Calculated properties

Crystal; Space group; Case; Method; Remark; Result
monoclinic ordered BiSbSe0.5Te2.5; Cm, #8; -; rev-vdW-DF2; doubtful: it relaxed to a cell whose proportions differ from the given one's by over 8%; calculated min. direct gap 0.165 eV
Nb2MnSe4; C2/m; spins ferromagnetic; PBEsol; -; atomic volume 19.1 Å^3/atom